Calculated properties

Formula, Case, Theory, Remark, Result
gas-phase reaction Ti(C5Me5)(OMe)3 + NH3 → Ti(C5Me5)(NH2)(OMe)2 + MeOH, -, PBE0-D3(BJ), not checked against measurements; the saddle lies below the separated products; the barrier from the reactants' complex may be much higher, "HTS − ΣH(separated reactants) at 298 K, one step 53.7 kJ/mol; Eyring activation entropy of one step at 298 K and 1 bar, with separated reactants as reference -180 J/(mol K)"
the gas-phase reaction Se(NEt2)2 + H2O → Se(NEt2)(OH) + HNEt2, -, ωB97M-V//PBE0-D3(BJ), not checked against measurements; the barrier from the reactants' complex may be much higher, "HTS − ΣH(separated reactants) at 298 K, one step 125.3 kJ/mol; ΔG^‡ at 298 K, 1 bar for one step, referenced to isolated reactants 171 kJ/mol; ΔG^‡ at 500 K, 1 bar for one step, referenced to isolated reactants 203 kJ/mol; ΔG^‡ at 700 K, 1 bar for one step, referenced to isolated reactants 235 kJ/mol"
gas-phase oxidative addition Pt(CH3)2(cod) + CH4 → PtH(CH3)3(cod), "cod: 1,5-cyclooctadiene", r2SCAN-D4//ωB97X-D3(BJ), the same calculation in ωB97M-V missed its lab check on activation energies, "Δ‡H at 298 K (singlet PES, referenced to separated reactants) 196.5 kJ/mol"
gas-phase reaction TiCp2Et2 → TiCp2HEt + C2H4, -, ωB97M(2)//PBE0-D3(BJ), not checked against measurements, enthalpy of activation at 298 K (one step) 127.8 kJ/mol
the gas-phase reaction MoCl4(thf)2 + H2 → MoHCl3(thf)2 + HCl, thf: tetrahydrofuran, r2SCAN-D4//PBE0-D3(BJ), not checked against measurements; oxidative addition wasn't searched, "HTS − ΣH(separated reactants) at 298 K, one step 128.0 kJ/mol"
the gas-phase reaction MoOF4 + SiH3NHSiH3 → MoO(N(SiH3)2)F3 + HF, second reactant: a molecular model of an imide bridge; surface modeled: silicon nitride, ωB97M-V//ωB97X-D3(BJ) (ωB97X-V for some structures), not checked against measurements, "Δ‡H at 298 K (singlet PES, referenced to separated reactants) 38.3 kJ/mol"
abstraction reaction GaF₃ + SiH₃ → GaF₂ + SiH₃F in the gas phase, -, PW6B95-D3(BJ)//ωB97X-D3(BJ), the same calculation in ωB97M-V missed its lab check on activation energies, "enthalpy of activation at 298 K (doublet pathway, from separated reactants) -47.3 kJ/mol"
gas-phase reaction Al(CH2CHCH2)(N(CH3)2)2 → Al(CH2CHCH)(N(CH3)2) + HN(CH3)2, -, PBE0-D3(BJ), the same calculation in ωB97M-V missed its lab check on main-group barriers; the saddle lies below the separated products, "activation enthalpy at 298 K (one step) 140.0 kJ/mol; ΔS‡(298 K, 1 bar), single step -19 J/(mol K)"
gas-phase protolysis SiH3N(CH3)2 + HCOOH → SiH2(N(CH3)2)(OCHO) + H2, -, PW6B95-D3(BJ)//ωB97X-D3(BJ), the same calculation in ωB97M-V missed its lab check on activation energies, "Δ‡H at 298 K (singlet PES, referenced to separated reactants) 78.3 kJ/mol"
gas-phase reaction Hf(CH3)2Cp2 + cyclo[OSiH2OSiH2OSiH2] → Hf(OSiH2OSiH2OSiH2(cyclo[CHCHCHCHCH]))(CH3)2Cp, second reactant: a molecular model of a siloxane ring of three Si; surface modeled: silica, PW6B95-D3(BJ)//ωB97X-D3(BJ), "not checked against measurements; another of the model's groups binds in the highest saddle, which may lie too low", "Δ‡H at 298 K (singlet PES, referenced to separated reactants) 145.4 kJ/mol"
gas-phase silylation Al(CH3CH(CH3)O)(CH3)2 + SiH4 → Al(SiH3)(CH3)2 + CH3CH(CH3)OH, -, PW6B95-D3(BJ)//ωB97X-D3(BJ), not checked against measurements; the saddle lies below the separated products, "Δ‡H at 298 K (singlet PES, referenced to separated reactants) 115.5 kJ/mol"
gas-phase reaction Si(NMe2)3(NEtMe) → Si(NHMe)(NMe2)3 + C2H4, -, PBE0-D3(BJ), not checked against measurements, enthalpy of activation at 298 K (one step) 279.2 kJ/mol; one-step activation entropy at 298 K and 1 bar -8 J/(mol K)